DFT results

Formula; Space group; Theory; Result
monoclinic LiLa3Ti2O9; P21/c; r²SCANh; calculated bandgap 4.11 eV
monoclinic Sc5Al3(111) surface; C2/m; DFT-r2SCAN; WF 3.34 eV
tetragonal Th2Pd; I4/mcm; DFT-r2SCAN; bulk modulus 86 GPa
Nb3SBr6Cl; P3m1; r²SCAN+rVV10; net magnetization 0.00 μB per atom